Simulation summary

KIrS$_2$ in P3m1 by DSH -> calculated minimum direct energy gap 2.660 eV
MgGa$_4$P$_4$S in R3m by HSE06 -> calculated energy gap 2.1 eV